{"formula": "rhombohedral LaGaO3", "sg": "R-3c", "xc": "HSE06", "net magnetization [μ_B/atom]": 0.00}
{"formula": "monoclinic Rb₂NbO₃F", "sg": "#8", "xc": "r2SCAN", "net magnetization [μ_B/atom]": 0.00}
{"formula": "CsPO2S", "sg": "P-1", "xc": "r2SCAN+rVV10", "net magnetization [μ_B/atom]": 0.00}
{"formula": "tetragonal KH₂PO₄", "sg": "#108", "xc": "r2SCAN+rVV10", "net magnetization [μ_B/atom]": 0.00}
{"formula": "rhombohedral LaYBr₆ (lanthanum yttrium bromide)", "sg": "#146", "xc": "r2SCAN+rVV10", "net magnetization [μ_B/atom]": 0.00}
{"formula": "Mg2Ir3Ge", "sg": "P63/mmc", "xc": "r2SCAN", "net magnetization [μ_B/atom]": 0.00}
{"formula": "orthorhombic CuSbS₂", "sg": "#62", "xc": "HSE06+D3", "net magnetization [μ_B/atom]": 0.00}
{"formula": "trigonal BaMg₂PbH₂ (barium magnesium lead hydride)", "sg": "#164", "xc": "r2SCAN", "net magnetization [μ_B/atom]": 0.00}
{"formula": "hexagonal Sc₇P₃ (scandium phosphide)", "sg": "#186", "xc": "PBEsol", "net magnetization [μ_B/atom]": 0.00}
{"formula": "trigonal LuTaC (lutetium tantalum carbide)", "sg": "#156", "xc": "r2SCAN+rVV10", "net magnetization [μ_B/atom]": 0.13}
{"formula": "tetragonal (NO₂)H₄F₅", "sg": "#82", "xc": "optB86b-vdW", "net magnetization [μ_B/atom]": 0.00}
{"formula": "Y3Co6Sn5", "sg": "Immm", "xc": "r2SCAN", "net magnetization [μ_B/atom]": 0.00}
{"formula": "tetragonal CaOsB (calcium osmium boride)", "sg": "#129", "xc": "r2SCAN", "net magnetization [μ_B/atom]": 0.00}
{"formula": "monoclinic Zn₂P₂S₆", "sg": "#12", "xc": "r2SCAN+D4", "net magnetization [μ_B/atom]": 0.00}
{"formula": "orthorhombic SrPb₂AuO₆ (strontium lead gold oxide)", "sg": "#65", "xc": "r2SCAN", "net magnetization [μ_B/atom]": 0.00}
{"formula": "tetragonal Rb₃BiBr₆ (rubidium bismuth bromide)", "sg": "#84", "xc": "r2SCAN+rVV10", "net magnetization [μ_B/atom]": 0.00}